Computed values

Ni2RhSc [P4/mmm, #123] was studied in HSE12 (remark: doubtful: it relaxed to a cell whose proportions differ from the given one's by over 8%), where its magnetic moment equals 0.3 μB/atom.

AlCuMoNi [F-43m, #216] was studied in r²SCAN, where its magnetic moment equals 0.4 μB/atom.